When the Sb_Al defect in alpha-aluminum(III) oxide (spin-polarized, total moment 0 μB at charge state +2 and 1 μB at charge state +1) is calculated with HISS (remark: one charge is never the lowest (negative U); from an extrapolated curve; such barriers missed their lab check, and real ones can be far lower), the classical electron-capture energy barrier from the crossing of the configuration-coordinate curves, initial charge +2 is 0.57 eV.
We ran hybrid DFT (HSE06) on the F_i defect in monoclinic hafnium(IV) oxide in P21/c (μ_tot(q = 0) = 1 μB, μ_tot(q = -1) = 0 μB, q = -1 in a metastable atomic configuration) (remark: such barriers missed their lab check, and real ones can be far lower) and found that its classical electron-capture energy barrier from the crossing of the configuration-coordinate curves, initial charge 0 is 0.52 eV and its activation barrier for capture of an electron at charge 0, Marcus model is 0.77 eV.
When the Te_O defect in baddeleyite (zirconium(IV) oxide) (O site type: 4 × Zr at mean 2.21 Å, spin polarization 1 μB at q = +3 and 0 μB at q = +2, metastable minimum used for q = +2) is calculated with HISS (remark: it has rearranged away from the named sites; one charge is never the lowest (negative U); such barriers missed their lab check, and real ones can be far lower), the classical electron-capture energy barrier from the crossing of the configuration-coordinate curves, initial charge +3 is 0.63 eV and the activation barrier for capture of an electron at charge +3, Marcus model is 0.63 eV.
When the N_Ge defect in diamond-cubic germanium (μ_tot(q = 0) = 1 μB, μ_tot(q = -1) = 0 μB, q = 0 in a metastable atomic configuration) is calculated with DFT (r2SCAN) (remark: such barriers missed their lab check, and real ones can be far lower), the Eb,p (classical, CC diagram, q = -1 before capture) is 0.01 eV.
When interstitial C in β-Ga2O3 in C2/m (net spin 0 μB at charge +2 and 1 μB at charge +1) is calculated with DD-r²SCAN (remark: one charge is never the lowest (negative U); from an extrapolated curve; such barriers missed their lab check, and real ones can be far lower), the classical electron-capture energy barrier from the crossing of the configuration-coordinate curves, initial charge +2 is 0.02 eV and the activation barrier for capture of an electron at charge +2, Marcus model is 0.02 eV.
We ran DFT (r2SCAN) on the N_O defect in InGaZnO4 (indium gallium zinc oxide) in P2/m (ordered-cation model, O site with local environment Ga×2, Zn×2, mean 1.99 Å, N↑ − N↓ equivalent to 2 μB at q = +3 and 1 μB at q = +2) (remark: one charge is never the lowest (negative U); the spin is unsure; from an extrapolated curve; such barriers missed their lab check, and real ones can be far lower) and found that its classical electron-capture energy barrier from the crossing of the configuration-coordinate curves, initial charge +3 is 0.02 eV, its activation barrier for capture of an electron at charge +3, Marcus model is 0.04 eV and its ΔEb for h⁺ capture (Marcus), initial charge state +2 is 0.23 eV.
When the Cl_Si defect in elemental silicon-I (spin-polarized, total moment 1 μB at charge state +2 and 0 μB at charge state +1) is calculated with DFT (r2SCAN) (remark: the spin is unsure; may be a broken-symmetry spin state; one charge would lose its carrier to a band; such barriers missed their lab check, and real ones can be far lower), the Eb,p (classical, CC diagram, q = +1 before capture) is 0.07 eV and the ΔEb for h⁺ capture (Marcus), initial charge state +1 is 0.07 eV.
When Ni on Si's site in 3C-SiC in F-43m (net spin 2 μB at charge 0 and 3 μB at charge -1) is calculated with hybrid DFT (HSE06) (remark: from an extrapolated curve; such barriers missed their lab check, and real ones can be far lower), the Eb,p (classical, CC diagram, q = -1 before capture) is 0.47 eV.
We ran DD-r²SCAN on the Pt_Ga defect in hexagonal gallium mononitride (spin-polarized, total moment 1 μB at charge state +2 and 2 μB at charge state +1) (remark: such barriers missed their lab check, and real ones can be far lower) and found that its Eb,p (classical, CC diagram, q = +1 before capture) is 0.00 eV and its ΔEb for h⁺ capture (Marcus), initial charge state +1 is 0.00 eV.
When the V_Zr defect in HfZrO4 (hafnium zirconate) in Pc (μ_tot(q = -3) = 1 μB, μ_tot(q = -4) = 0 μB, q = -4 in a metastable atomic configuration) is calculated with DFT (r2SCAN) (remark: one charge is never the lowest (negative U); the host also self-traps holes; from an extrapolated curve; such barriers missed their lab check, and real ones can be far lower), the Eb,p (classical, CC diagram, q = -4 before capture) is 0.05 eV.
When the Ag_Ti defect in rutile titanium(IV) oxide (spin-polarized, total moment 1 μB at charge state -2 and 0 μB at charge state -3) is calculated with HISS (remark: depends on the cell's size; such barriers missed their lab check, and real ones can be far lower), the classical electron-capture energy barrier from the crossing of the configuration-coordinate curves, initial charge -2 is 0.19 eV and the activation barrier for capture of an electron at charge -2, Marcus model is 0.17 eV.
We ran DFT (r2SCAN) on Cd on Si's site in α-quartz SiO2 in P3221 (net spin 1 μB at charge -1 and 0 μB at charge -2) (remark: from an extrapolated curve; such barriers missed their lab check, and real ones can be far lower) and found that its Eb,p (classical, CC diagram, q = -2 before capture) is 1.61 eV.